Calculated properties

[HISS] near-interface oxygen vacancy in a-SiO2/a-InGaZnO4, structural model 2, within non-crystalline SiO2, 5.7 Å from interface no. 1 (remark: one site in one model; a metastable level in HSE06; the same calculation in HSE06 missed its lab check): transition level above valence band of amorphous InGaZnO4 (+2/+1) = 3.36 eV, transition level above valence band of amorphous InGaZnO4 (+1/0) = 0.85 eV